DFT results

ferroelectric orthorhombic HfO2, Ta_Hf center, charge -2, spin 1/2, about C1 symmetry, nucleus: Hf with 7 O at 2.05 to 2.44 Å, 3.09 Å from the atom with the most spin | r²SCAN on HSE06 geometries (remark: hardly checked against measurements for such a metal; this charge is never the stable one; the electron may be partly the host's own; the isotropic part lacks core polarization) | isotropic ¹⁷⁷Hf hyperfine coupling a 19.7 MHz | axial ¹⁷⁷Hf hyperfine coupling b (A∥ = a + 2b) 3.82 MHz
SiH3N(CH3)2* → SiH2N(CH3)2* + H* over Si-terminated CoSi2(111) in the presence of 1.8 PF3 per nm², 1.12 nm² cell | harmonic transition-state theory on optB88-vdW//rev-vdW-DF2 (remark: the same calculation in rev-vdW-DF2 missed its lab check on clean surfaces' barriers; any barrier to entering the layer is left out; may be too fast, as any rise to the separated fragments isn't counted) | log10 of the reaction probability per collision from the gas (300 °C, if the layer doesn't block it) -2.2
amorphous indium gallium zinc oxide with an atomic ratio of In:Ga:Zn = 1:1:2, Zn atom (neighbours O at 1.92, 1.96, 2.06 and 2.09 Å; nearest metal Zn at 2.95 Å; 2.49 Å from the defect) at interstitial H (charge +1; as a hydroxyl; nearest metals Zn at 2.4 Å, Zn at 2.4 Å, Zn at 2.5 Å, In at 2.7 Å and Zn at 2.8 Å) | HSE06 ΔSCF on r²SCAN geometries (remark: not checked against measurements; a learned potential made the glass; includes a lasting rearrangement of the glass; without the cell's charged background, about 0.2 eV higher per unit of positive charge) | core-level Zn 2p binding-energy shift (relative to its element's mean in the defect-free film) 0.09 eV
clean (001) face of TiSi2 in the C54 structure, C atom (bonded to O and S, and to Si and Ti of the surface) of intact adsorbed COS, coverage 0.64 per nm² | r²SCAN ΔSCF on r²SCAN+rVV10 geometries (remark: its lab check passed, but had no case like this; the thin slab distorts; the surface is metastable, as it has a lower form; partly dissociated, with a bond stretched by over 18%) | core-level C 1s binding energy (from the Fermi level, calibrated to one measured line) 285.05 eV
Ta substituting for Zr in amorphous Cu50Zr50, mean over sites | r²SCAN (remark: a learned potential made the glass) | Bader charge of Ta 0.02 e | Bader volume of Ta 21.0 Å³ | magnetic moment of Ta 0 μB | distance from Ta to its nearest atom 2.71 Å
(110) face of GaAs whose topmost Ga atoms each carry one OH and whose topmost As atoms each carry one H, band of the Ga-O stretch of OH bonded to Ga (4 modes per cell) at the reacting site before the step O-H* + SiMe3(NMe2) → O-SiMe3* + HNMe2, 1.4 nm² cell | GGA-PBEsol | mean length of the stretching bonds 1.819 Å
BN in F-43m, cubic, recoiling N atom, bonded to 4 B, 184-atom cell at 0 K, kicked about 3° off [100], 52° from pointing at a bonded neighbour, on a line that passes 0.2 Å from the N atom 3.6 Å ahead, one trajectory after a recoil of 29.7 eV | r²SCAN (remark: not checked against measurements) | energy stored in the relaxed damage 15.45 eV
baddeleyite (ZrO2), Nb_Zr–O_i pair, charge 0, spin 1/2, about C1 symmetry, nucleus: O with 3 Zr at 2.06 to 2.12 Å, 4.41 Å from the atom with the most spin | DD-PBE0 on HSE06 geometries (remark: this charge is never the stable one) | isotropic ¹⁷O hyperfine coupling a -5.38 MHz | axial ¹⁷O hyperfine coupling b (A∥ = a + 2b) -3.20 MHz | quadrupole coupling eQVzz/h of ¹⁷O -0.80 MHz | net spin on the atom (in its Voronoi cell) 0.018 electrons
hafnon (HfSiO4), Si_Hf–Ti_Hf pair, in its lowest form at each charge | r²SCAN (remark: not checked against measurements) | relaxation volume (charge -1, Fermi level at the valence band top) -9.5 Å³ | relaxation volume (charge -1, Fermi level at the conduction band bottom) -13.5 Å³
H3PO4 attack on a Si(OSiH3)(OH)2-OSiH3 cluster representing SiO2 with Si–O bond rupture in aqueous medium, no further explicit waters, etchant at 1 mol/L, associative path | PBE0-D3(BJ)/SMD//B3LYP-D4 (remark: this method missed its lab check; in ωB97M-V/SMD it lies below a neighboring minimum, so is no barrier from that side) | Gibbs energy of the second transition state relative to the separated reactants (Si-O breaks, 25 °C) 62.9 kJ/mol
adsorbed CH2 on Ru(0001) with preadsorbed Cl at 5.9 atoms/nm², 1.02 nm² cell | rev-vdW-DF2 | net Bader charge on the adsorbate -0.38 e | work function change on adsorption -0.10 eV | highest harmonic wavenumber of the adsorbate 2958 cm-1
hydroxylated β-Ga2O3(010) (5.8 nm⁻² terminal OH, 5.8 nm⁻² bridging OH), etch step *Ga + *OH + HBr(g) → *Ga-Br + H2O(g) (HBr turning OH into H2O), 1.37 nm² cell | rev-vdW-DF2//r²SCAN+rVV10 (remark: not checked against measurements; a barrierless path may exist; a higher saddle may lie on the way; the saddle covers only a later part of the step) | activation barrier (from the start of the path) 0.20 eV | transition-state energy (relative to the separated reactants) -0.77 eV
Mg3CdTe4 in P-43m, Re on Cd's site, an ordered alloy | r²SCAN+rVV10 (remark: the spin is unsure; this charge state isn't settled) | local moment on the Re atom (charge +3, in its PAW sphere) 1.43 μB | local moment on the Re atom (charge -1, in its PAW sphere) 2.89 μB
gaseous P(NH2)(OtBu), name: amido(tert-butoxo)phosphorus | ωB97M-V//ωB97X-D3(BJ) (remark: not checked against measurements) | adiabatic ionization energy 5.76 eV
α-cristobalite SiO2(101) slab bearing 4.9 single silanols (≡Si-OH) per square nanometer of surface, band of the symmetric C-H stretch of CH3 bonded to Si (3 modes per cell) at the reacting site before the step O-SiMe3* + ZnEt2 → O-ZnEt* + SiMe3Et (earlier: SiMe3(NMe2) binds at O-H and loses NMe2 as HNMe2), 1.6 nm² cell | rev-vdW-DF2 (remark: not checked against measurements) | infrared intensity (per cell, field normal to the surface) 2.5 km/mol
S/ZrN(100) with 9.5 S atoms nm⁻² adsorbed on the originally clean surface, reaction H2S(g) → S(surface) + H2(g), 0.84 nm² cell | r²SCAN+rVV10 (remark: not checked against measurements; a rebuilt layer, which a real surface needn't reach; the slab may be too thin) | mean reaction energy (from zero up to this coverage) -1.60 eV
C substituting for Si at the coherent interface of C54 TiSi2(001) with O-terminated α-quartz SiO2(0001), substituting for Si 1.1 Å from the interface plane, one solute atom per 0.59 nm², matched at 1:1 surface cells, rotated by 0.1°, SiO2 strained by -2.9% and -3.4%, with a the shortest axis and c the longest | r²SCAN (remark: not checked against measurements; an idealized interface, with no sites tried inside the SiO2; the solute relaxes over 1 Å off that site) | segregation energy from its most stable form, off the lattice sites beside an empty Si site, in bulk TiSi2 (negative if bound) -1.46 eV
La2O3(0001) (hexagonal phase, clean surface), surface O atom (bonded to 3 La, and to Si of the adsorbate; 0.6 Å above the adsorbate-free surface's top heavy atom) beside intact adsorbed SiMe2(NMe2)2, coverage 0.83 per nm² | HSE06 ΔSCF on r²SCAN+rVV10 geometries (remark: its lab check passed, but had no case like this; a little less sure, as it converged slowly) | core-level O 1s binding energy (from the vacuum level of the adsorbate-free surface, calibrated to one measured line) 534.44 eV
anatase TiO2 (I41/amd) with W on 3.12% of the Ti sites (9.1×10²⁰ cm⁻³), periodic array of neutral dopants, at the undoped r2SCAN lattice, no spin-orbit coupling | LAK on r²SCAN geometries (remark: not checked against measurements; the band is ill-defined at some k-points) | band velocity relative to the undoped band's (corrected for the array's band folding, at the Fermi surface) 1 | spectral weight kept by the unfolded band (at the Fermi surface) 96 % | share of the band on W (at the Fermi surface) 5.8 % | share of the band on the replaced atom before doping (at the Fermi surface) 3.0 %
Re segregant at the Σ11 (113)[1-10] STGB in fcc Cu, substituting on the most open Cu site, one solute atom per 0.85 nm² | r²SCAN (remark: this method missed its lab check) | segregation energy from a substitutional site in bulk Cu (negative if bound) -0.09 eV
the reaction Si3H8* → SiH3SiH2* + SiH3* on Co/Si-terminated CoSi(100) precovered with 0.6 iPr-dad per nm², 1.56 nm² cell, iPr-dad: 1,4-diisopropyl-1,4-diazabutadiene | rev-vdW-DF2 (remark: this method missed its lab check on clean surfaces' barriers; the clean surface's value is doubtful; the clean surface's cell may differ in width) | energy of the transition state less that on the clean surface, both relative to the gas -0.07 eV
SiCl4* → SiCl3* + Cl* on Ta-precovered, Si-terminated TaSi2(10-12) (17.7 Ta/nm²), 1.53 nm² cell | optB88-vdW//rev-vdW-DF2 (remark: the same calculation in rev-vdW-DF2 missed its lab check on clean surfaces' barriers; the surface itself rearranges; an adsorbed state may be short-lived; it may split as it lands; the layer has a lower arrangement that the search missed; the path may rise further; only an estimate, as no saddle converged; further bonds break past the saddle) | activation barrier from the adsorbed reactant 0.04 eV
CH2CCH2* → CH2CCH* + H* step on the (001) face of Al/Cu-terminated η2-CuAl, indexed with b < c < a | rev-vdW-DF2 | C-H distance in the transition state (breaking bond) 1.75 Å | magnitude of the transition state's imaginary frequency (rigid slab) 460 cm-1 | net Bader charge on the adsorbate in the transition state -2.03 e | zero-point correction to the forward barrier -0.20 eV
interstitial H near the interfaces of HfO2 over SiO2 on Si(001), 0.5 Å into the amorphous SiO2 from interface 4, the lower (001) face of Si against SiO2, bonded to 1 O at charge +1, bonded to 1 Si at charge -1 | TASK (remark: one site in one model; its depth differs with its charge; the same calculation in HSE06 missed its lab check) | transition level above valence band of Si (+1/-1) 0.13 eV
antiferrodistortive TiSrO3, Mg_Ti center, net spin 1 μB at charge -1 and 0 μB at charge -2 | HSE06 + one-dimensional multiphonon theory (remark: one charge is never the lowest (negative U); depends on the cell's size; may include a distortion of the host itself; such values missed their lab check badly, and real capture can be far faster) | direct multiphonon capture cross-section at 300 K (electron capture at charge -1) 4.4e-21 cm² | direct multiphonon capture cross-section at 150 K (electron capture at charge -1) 4.3e-22 cm² | direct multiphonon capture cross-section at 450 K (electron capture at charge -1) 3e-20 cm² | direct multiphonon capture coefficient at 300 K (electron capture at charge -1) 5.1e-14 cm³/s | activation energy of the capture cross-section near 300 K (electron capture at charge -1) 0.12 eV
corundum (Al2O3), Rh_Al center, charge +1, spin 1/2, about C1 symmetry, nucleus: Al with 6 O at 1.83 to 2.01 Å, 2.84 Å from the atom with the most spin | DD-PBE0 on HSE06 geometries (remark: the isotropic part lacks core polarization) | isotropic ²⁷Al hyperfine coupling a 5.35 MHz | axial ²⁷Al hyperfine coupling b (A∥ = a + 2b) 1.02 MHz
amorphous gallium-zinc oxide (1:1 Ga:Zn), Ga atom (bonded to 4 O; 3.89 Å from the defect) at an O vacancy (charge 0; the missing O was bonded to 1 Ga and 3 Zn; nearest metals Zn at 1.6 Å, Zn at 1.6 Å, Zn at 1.9 Å, Ga at 2.2 Å and Ga at 3.2 Å) | LAK on r²SCAN geometries (remark: such values missed their lab check; a learned potential made the glass) | quadrupole coupling C_Q of ⁷¹Ga 19.1 MHz
HCl attack on an Y(OH)2(H2O)-OY(OH)2(H2O) cluster representing Y2O3 with Y–O bond rupture in aqueous medium, 3 further explicit waters, etchant at 1 mol/L, its parts already together, an alternative to the lowest path found, a path on which the metal first binds the new group | ωB97M-V/C-PCM//B3LYP-D4 (remark: this method missed its lab check; the metal has fewer neighbors than in many solids, so may react far more easily than its film; the metal may hold too few waters; ωB97M-V's barriers on metals are below measured ones; forms with a further bridge, which can be much lower, were left out) | Gibbs energy barrier at 25 °C (largest rise from the reactants or any minimum reached first) 82.9 kJ/mol
gas-phase protolysis Ru(dmpd)2 + HI → Ru(dmpd)I + Hdmpd, Hdmpd: 2,4-dimethyl-1,3-pentadiene, dmpd: 2,4-dimethylpentadienyl | ωB97M-V//ωB97X-D3(BJ) | Eckart tunneling factor at the highest transition state (100 °C) 1 | Eckart tunneling factor at the highest transition state (200 °C) 1 | Eckart tunneling factor at the highest transition state (300 °C) 1 | Eckart tunneling factor at the highest transition state (400 °C) 1
(0001) surface of β-Si3N4 bearing 6.0 NH2 and 6.0 NH per square nanometer, band of the antisymmetric N-B stretch of BH2 bonded to B and N (2 modes per cell) at the reacting site after the step N-H* + B2H6 → N-B2H5* + H2, 1.5 nm² cell | GGA-PBEsol (remark: not checked against measurements; the product may have lower forms) | infrared intensity (per cell, field normal to the surface) 18 km/mol
AbbA BcA PtSSe/GaS bilayer, PtSSe on top with its S plane facing GaS, then Pt, then Se, sites lettered from the bottom, anions in capitals, strained to a common lattice | rev-vdW-DF2 (remark: not checked against measurements) | calculated band gap 1.1 eV
tetragonal (P42/nmc) ZrO2 with Ho on 12.5% of the cation sites and compensating vacancies on 3.12% of the O sites, stress-free, one quasi-random Zr28Ho4O62 cell | HSE (remark: not checked against measurements) | shortest edge of the pseudocubic cell 5.125 Å | middle edge of the pseudocubic cell 5.127 Å | longest edge of the pseudocubic cell 5.155 Å